Simulation summary

DFT (PBEsol) predicts that neutral interstitial hydrogen in TlHgInCl$_{6}$ in P312, No. 149 (27-atom cell, from the pure elements) has a formation energy of 1.29 eV. hybrid DFT (HSE06) predicts that a neutral nitrogen vacancy (site 3 of 8) in Sc$_{4}$InGa$_{3}$N$_{8}$ in P3m1, No. 156 (48-atom cell, from the pure elements) (remark: doubtful: it includes the strain energy of another functional's geometry) has a formation energy of 4.80 eV. DFT (PBEsol) predicts that neutral interstitial lithium in CsGeO$_{6}$I in P312, No. 149 (27-atom cell, from the pure elements) has a formation energy of -2.24 eV. r²SCAN+SOC gives a neutral zirconium vacancy (site 1 of 2) in Zr$_{3}$TaN$_{4}$ in R$\bar{3}$m, No. 166 (32-atom cell, from the pure elements) (remark: doubtful: it includes the strain energy of another functional's geometry) a formation energy of 2.38 eV.